Calculated properties

According to r2SCAN, Al3Be17Co4 [P-4m2] has an average volume per atom of 8.6 Å3/atom. At the r²SCAN+rVV10 level, RuSeZr [F-43m] shows an average volume per atom of 18.6 Å3/atom. According to r2SCAN, KNbO2 [P-6m2] has an average volume per atom of 12.6 Å3/atom. At the r²SCAN+rVV10 level, IrSSbSeZn [Pca2_1] shows an average volume per atom of 19.6 Å3/atom. According to HSE06, AlBe3PSe3 [R3m] has an average volume per atom of 18.1 Å3/atom. At the r2SCAN level, Al2CTe [P41212] shows an average volume per atom of 19.1 Å3/atom. At the r2SCAN level, Hf2SnB [P63/mmc] shows an average volume per atom of 18.6 Å3/atom. At the r2SCAN level, CaLaNd2Te4 [P4/mmm] shows an average volume per atom of 32.8 Å3/atom. According to r2SCAN, Cd3KNaO6Pb [P3_112] has an average volume per atom of 13.7 Å3/atom. At the r2SCAN level, Al3CrN32Zr24 [Pm-3m] shows an average volume per atom of 12.2 Å3/atom. At the r²SCAN+U level, Cu5O8V2 [P-1] shows an average volume per atom of 12.8 Å3/atom. At the revTPSS level, LaO6RhSrTi [P2_1] shows an average volume per atom of 12.1 Å3/atom. According to r²SCAN+rVV10, InLaSb2 [P2_1/m] has an average volume per atom of 29.3 Å3/atom. At the r2SCAN level, Zr3CuAu5 [I4mm] shows an average volume per atom of 18.3 Å3/atom. At the r2SCAN level, BiLu5O21PtSn5 [P-3m1] shows an average volume per atom of 12.5 Å3/atom. At the r²SCAN+rVV10 level, In4Tl [I4/m] shows an average volume per atom of 26.4 Å3/atom. At the r2SCAN level, ε-Hf3N2 shows an average volume per atom of 13.9 Å3/atom. At the r2SCAN level, CsInSb4 [C2] shows an average volume per atom of 42.2 Å3/atom. According to r2SCAN, Ti3Tl [Pm-3n] has an average volume per atom of 18.1 Å3/atom. According to r2SCAN, CdMg2Sb6Sr3Zn3 [P2/m] has an average volume per atom of 28.9 Å3/atom. According to r²SCAN+rVV10, As2CaLa [P4/mmm] has an average volume per atom of 28.1 Å3/atom. According to r2SCAN, MgB2C [Amm2] has an average volume per atom of 9.5 Å3/atom. According to r2SCAN, NaLi2Sn [Fm-3m] has an average volume per atom of 20.5 Å3/atom. According to r2SCAN, As3SSc4 [Cmmm] has an average volume per atom of 19.8 Å3/atom. At the r2SCAN level, Mg2MnO8Ti3 [R-3m] shows an average volume per atom of 10.9 Å3/atom. At the r2SCAN level, B8Sc3Ti [Cmmm] shows an average volume per atom of 9.9 Å3/atom. According to r²SCAN+rVV10, BiGeTe3 [Cmc2_1] has an average volume per atom of 34.2 Å3/atom. According to HSE06, kyanite-type Al2GeO5 [P-1] has an average volume per atom of 9.7 Å3/atom. At the r²SCAN+rVV10 level, Ga8Sn3Te17 [P4] shows an average volume per atom of 31.5 Å3/atom. According to r²SCANh, CdLi5NbRh4Sc4Sn5 [Cm] has an average volume per atom of 16.8 Å3/atom. According to r²SCANh, CsGa3Hf2Lu4O15 [P3] has an average volume per atom of 15.2 Å3/atom. According to r²SCAN+U, FeO3Rh [R-3] has an average volume per atom of 10.4 Å3/atom.